Calculated properties

Compound; Symmetry; Case; Theory; Remark; Result
Ni₂CaSi; #194; -; HSE; not checked against measurements; "ρλ along the a axis at constant λ 7.78 ×10⁻¹⁶ Ω m²; ρλ along the c axis at constant λ 30.3 ×10⁻¹⁶ Ω m²; (ρ₀λ)_avg, average over transport directions, constant mean free path 10.3 ×10⁻¹⁶ Ω m²"
ScCu4In; F-43m; r2SCAN structure; r²SCAN; -; resistivity–mean free path product, constant-λ approximation 116 ×10⁻¹⁶ Ω m²
ZrLiSe₂; #164; cell and coordinates from the r²SCAN meta-GGA; r²SCAN; the lattice has imaginary phonons at 295 K in one or more functionals; "ρλ along the a axis at constant λ 12.6 ×10⁻¹⁶ Ω m²; ρλ along the c axis at constant λ 92.1 ×10⁻¹⁶ Ω m²; ρλ product (constant mean free path, from the direction-averaged conductivity) 17.7 ×10⁻¹⁶ Ω m²"
TlCu6S4; I4/mmm; r2SCAN structure; GGA-PBEsol; -; "ρλ along the a axis at constant λ 26.4 ×10⁻¹⁶ Ω m²; ρλ along the c axis at constant λ 118 ×10⁻¹⁶ Ω m²; ρλ product (constant mean free path, from the direction-averaged conductivity) 35.6 ×10⁻¹⁶ Ω m²"